Calculated properties

In the lab, unstrained CdS (wurtzite, P63mc) shows a hole mass of 0.8 m_e. hexagonal CdS (cadmium sulfide) (space group P63mc, #186) (+1% (10-10) biaxial strain) was studied in DFT-PBEsol, where its orientationally averaged effective hole mass (harmonic average) equals 0.284 m0, its strain energy equals 1.046 meV atom⁻¹ and its average in-plane stress (tensile positive) equals 0.811 GPa.
tetragonal CdP2 (cadmium diphosphide) (space group I4122, #98) ([110], [001] shear strain component = +4.5%) was studied in DFT (r2SCAN), where its orientationally averaged effective hole mass (harmonic average) equals 0.543 m0, its strain energy equals 5.943 meV atom⁻¹ and its shear stress τ equals 1.877 GPa.
Within PBE+D3(BJ), Ga2SeS (space group P63mc) (-0.75% biaxial strain in the (0001) plane) is found to have a lattice strain perpendicular to the (0001) planes of 0.402 %.
Experimentally, Si3N4 (P63/m) has a = 7.595 Å (β) and a density of 3200 kg/m³ (β). Within DFT-PBEsol, beta-Si3N4 (space group P63/m) is found to have a cell length a of 7.627 Å, a c-axis lattice parameter of 2.911 Å, a D_calc of 3.177 g/cm3, a nearest-neighbor distance averaged over all atoms of 1.737 Å, a shortest center-to-vertex distance in the Si coordination polyhedron of 1.734 Å and a longest Si–neighbour distance in the first coordination sphere of 1.741 Å.
rhombohedral CsAgH2 (space group R-3m, #166) was studied in DFT-PBEsol, where its E_form equals 0.3 eV per atom.
Within DFT-PBE, rhombohedral MgSnAs2 (space group R3m, #160) (-1.5% uniaxial strain parallel to [0001]) (remark: doubtful) is found to have a density of states within about 0.2 eV of the Fermi energy of 0.074 states/eV per atom.
Within DFT (r2SCAN), famatinite Ga3AlAs4 (+1% (100) biaxial strain) (remark: without LO-TO splitting) is found to have a highest-frequency Γ mode without LO–TO splitting of 358 cm^-1.
Within rigid-ion Morse (force field), trigonal Mg4GeSiO8 (space group P3m1, #156) (+1.5% (0001) biaxial strain) is found to have a cell volume per atom of 11 Å3/atom.
orthorhombic Fe2CoPtB2 (space group Fmm2, #42) (same cell size and shape as Fe2CoNiB2) was studied in DFT (LDA), where its calculated VBM–CBM gap equals 0.0 eV.
Within PET-OMat-S (machine-learned potential), tetragonal BiGaAl2Sb4 (space group P-4m2, #115) is found to have an E_form of 0.0 eV per atom.
monoclinic PdNi3SiGe3 (space group Pm, #6) was studied in MACE-MPA-0 (machine-learned potential), where its cell volume per atom equals 14 Å3/atom.
MgCoO2 (space group Pmn21) (+1% biaxial strain in the (010) plane) was studied in PBE+U, where its largest local spin magnetic moment μ_spin equals 2.665 μ_B.
Within DFT (LDA), hexagonal SnZnS2 (space group P-6m2, #187) (remark: doubtful) is found to have an average electron effective mass of 0.85 m0.
AlP (space group Pa-3) (on the lattice of AlAs) was studied in DFT-PBEsol, where its shear modulus (VRH average) equals 45.46 GPa, its modulus of elasticity (Hill average) equals 104.3 GPa, its C11 equals 109.2 GPa, its C12 equals 19.21 GPa and its C44 equals 45.77 GPa.
cubic K2TaSbO6 (space group Fm-3m, #225) was studied in DFT-PBEsol (remark: doubtful), where its orientationally averaged effective hole mass (harmonic average) equals 1.323 m0.
An isolated sheet of InGaS2 (both in-plane lattice constants changed by -0.5%) was studied in MACE-MPA-0 (machine-learned potential), where its lowest Γ-point phonon frequency excluding acoustic modes (imaginary reported as negative) equals 59.31 cm^-1.